Crystal & Symmetry & System & Theory & Remark & Surface formation energy [J/m^2] \\
\hline
SrHOBr(11$\bar{2}$0) surface & P6$_3$mc, hexagonal & d$_{slab}$ = 10.4 Å & PBEsol & - & 0.42 \\
In$_2$Ag$_4$Au$_3$(100) surface & C2/m, monoclinic & d$_{slab}$ = 8.8 Å & r²SCAN & - & 0.91 \\
Al$_2$BaGe$_2$(101) surface & I4/mmm, tetragonal & d$_{slab}$ = 16.1 Å & LDA & doubtful: it includes the strain energy of another functional's geometry & 0.85 \\
ordered Sn$_{0.2}$Ge$_{0.8}$S$_{0.2}$Se$_{0.8}$(11$\bar{2}$0) surface & R3m, rhombohedral & d$_{slab}$ = 7.9 Å & PBEsol & - & 0.31 \\
CoUP$_2$(100) surface & P4/nmm, tetragonal & d$_{slab}$ = 5.5 Å & PBEsol+SOC & - & 1.88 \\
ordered Hg$_{0.2}$Zn$_{0.8}$Te(100) surface & I$\bar{4}$m2, tetragonal & d$_{slab}$ = 8.7 Å & Stillinger-Weber (force field) & - & 0.65 \\
ZnAg$_2$CaF$_8$(010) surface & C2/m, monoclinic & d$_{slab}$ = 10.3 Å & r²SCAN & - & 0.37 \\
scheelite-type YVO4 & I41/a & (101) surface, 4.6 Å film & N12 & doubtful: it includes the strain energy of another functional's geometry & 0.57 \\
Pt$_2$Sc$_2$Mg(100) surface & P4/mbm, tetragonal & d$_{slab}$ = 14.9 Å & PET-OMAD-S (machine-learned potential) & - & 1.52 \\
LaPdGa2Si & Imm2 & (010) surface, 12.6 Å film & PBEsol & - & 1.27 \\
BiYSe(100) surface & P4/nmm, tetragonal & d$_{slab}$ = 8.4 Å & PBEsol & - & 0.50 \\
Sr2Ag & I4/mcm & (101) surface, 10.5 Å film & r2SCAN+SOC & doubtful: it includes the strain energy of another functional's geometry & 0.45 \\
AlPt$_5$(100) surface & C2/m, monoclinic & d$_{slab}$ = 22.9 Å & PBEsol & - & 1.90 \\
Cu$_3$Zr(0001) surface & P6$_3$/mmc, hexagonal & d$_{slab}$ = 4.2 Å & EAM (force field) & - & 1.18 \\
InRhU(10$\bar{1}$0) surface & P$\bar{6}$2m, hexagonal & d$_{slab}$ = 12.3 Å & PBEsol & - & 1.54 \\
HfPtSi & P21/m & (010) surface, 3.9 Å film & HSE06 & doubtful: it includes the strain energy of another functional's geometry & 2.30 \\
SnCdPb$_2$Se$_4$(11$\bar{2}$0) surface & R3m, rhombohedral & d$_{slab}$ = 8.4 Å & PBEsol & - & 0.31 \\
CdHg4Se2Te3 & R3m & (11-20) surface, 4.5 Å film & r²SCAN & - & 0.14 \\
AgCoY$_2$(110) surface & P4/mmm, tetragonal & d$_{slab}$ = 4.7 Å & LDA+SOC & doubtful: it includes the strain energy of another functional's geometry & 1.07 \\
CuPd$_2$Sc(100) surface & I4/mmm, tetragonal & d$_{slab}$ = 4.0 Å & HSEsol & doubtful: it includes the strain energy of another functional's geometry & 1.80 \\
AlMn$_2$Si(110) surface & P4/mmm, tetragonal & d$_{slab}$ = 6.1 Å & HISS & doubtful: it includes the strain energy of another functional's geometry & -0.13 \\
Bi$_3$SbTe$_6$(010) surface & P2$_1$/m, monoclinic & d$_{slab}$ = 6.5 Å & HSE06 & doubtful: it includes the strain energy of another functional's geometry & 0.33 \\
BiSrCs(100) surface & P4/nmm, tetragonal & d$_{slab}$ = 11.4 Å & HSE06 & - & 0.34 \\
W3RuIr2 & P4/mmm & (110) surface, 7.8 Å film & r2SCAN+SOC & doubtful: it includes the strain energy of another functional's geometry & 3.59 \\